compound	space group	system	functional	remark	result	experimental value
HfMoN2	P-6m2	-	RPBE+SOC	-	DOS within ~0.2 eV of EF 0.441 states/eV per atom; mean Fermi velocity ⟨vF⟩ 4.691 10⁵ m/s	-
VPtNi	Imm2	-1.2% biaxial strain in the (010) plane	PBE	-	DOS within ~0.2 eV of EF 0.816 states/eV per atom; mean Fermi velocity ⟨vF⟩ 3.645 10⁵ m/s; strain energy Es 2.830 meV per atom; average in-plane normal stress (+ tensile, − compressive) -3.052 GPa	-
TaVCo6	P-6m2	at 8 GPa	WC+SOC	-	DOS within ~0.2 eV of EF 0.876 states/eV per atom	-
Sn2SeTe3	P3m1	on the lattice of Mo2SeTe3	LAK	-	DOS within ~0.2 eV of EF 0.556 states/eV per atom	-
Li2BiNbSe6	P4/m	at 1 GPa	PBE	-	DOS within ~0.2 eV of EF 0.343 states/eV per atom	-
TaNbVN3	Amm2	-	WC	-	DOS within ~0.2 eV of EF 0.141 states/eV per atom	-
W3Ta3PtAg	Pmmm	-0.75% biaxial strain in the (001) plane	PBEsol	-	DOS within ~0.2 eV of EF 0.784 states/eV per atom; strain energy Es 2.166 meV per atom; average in-plane normal stress (+ tensile, − compressive) -2.841 GPa	-
VMo2GeSi5	I4mm	-	PBE	-	DOS within ~0.2 eV of EF 0.277 states/eV per atom	-
ZrPtSi2	Pmn2_1	+1.2% biaxial strain in the (010) plane	vdW-DF-cx	-	DOS within ~0.2 eV of EF 0.300 states/eV per atom	-
RuNi2Ga	Fm-3m	at 12 GPa	PBEsol	-	DOS within ~0.2 eV of EF 1.397 states/eV per atom; mean Fermi velocity ⟨vF⟩ 1.531 10⁵ m/s; spin polarization near EF -43.16 %; largest single-site spin moment (m_max) 0.594 Bohr magnetons	-
LaNiLi	P-62m	-2.4% uniaxial strain along [0001]	r2SCAN	-	DOS within ~0.2 eV of EF 0.593 states/eV per atom	-
AgAl	R-3m	-	PW91	-	DOS within ~0.2 eV of EF 0.347 states/eV per atom; mean Fermi velocity ⟨vF⟩ 9.288 10⁵ m/s	-
cubic BaNbO3	-	at 6 GPa	PBE	-	DOS within ~0.2 eV of EF 0.247 states/eV per atom	-
AgIn	P-3m1	+2% biaxial strain in the (0001) plane	AM05	doubtful: the k-mesh, or the interpolation on it, may be too coarse	DOS within ~0.2 eV of EF 0.387 states/eV per atom; mean Fermi velocity ⟨vF⟩ 8.968 10⁵ m/s	-
WMoRu6	P-6m2	-	AM05	-	DOS within ~0.2 eV of EF 1.042 states/eV per atom	-
CuInO2	P4mm	at 8 GPa	PBEsol	-	DOS within ~0.2 eV of EF 0.266 states/eV per atom; mean Fermi velocity ⟨vF⟩ 6.087 10⁵ m/s	-
In2SSeTe	R3m	on the lattice of Sb2SSeTe	PBE+D3	-	DOS within ~0.2 eV of EF 0.244 states/eV per atom	-
HfZrTiS6	P3m1	-	r2SCAN+rVV10	-	DOS within ~0.2 eV of EF 0.291 states/eV per atom	-
Cu	-	-	PBE	-	DOS within ~0.2 eV of EF 0.294 states/eV per atom; mean Fermi velocity ⟨vF⟩ 11.21 10⁵ m/s; G_VRH 59.34 GPa; polycrystalline Young's modulus (Hill) 157.5 GPa; elastic stiffness c11 193.7 GPa; elastic stiffness c12 130.9 GPa	shear modulus 46 GPa (fcc), Young's modulus 124 GPa (fcc), C11 170.2 GPa (single crystal), C12 121.4 GPa (A1, single crystal, 298 K, adiabatic)
KScRu2O6	I-42m	-	optB86b-vdW	-	DOS within ~0.2 eV of EF 0.628 states/eV per atom	-
VNbC2	P4/mmm	-	PBE+rVV10L	-	DOS within ~0.2 eV of EF 0.533 states/eV per atom; mean Fermi velocity ⟨vF⟩ 4.938 10⁵ m/s	-
MgCu2-type ScAl2	-	+0.75% uniaxial strain along [111]	PBEsol	-	DOS within ~0.2 eV of EF 0.607 states/eV per atom; strain energy Es 0.498 meV per atom; σ (uniaxial, tension positive) 1.183 GPa	-
Ge	-	-	vdW-DF2	-	DOS within ~0.2 eV of EF 0.084 states/eV per atom	-
Sn2PbSi2	R3m	on the lattice of Sn2GeSi2	r2SCAN	-	DOS within ~0.2 eV of EF 0.101 states/eV per atom	-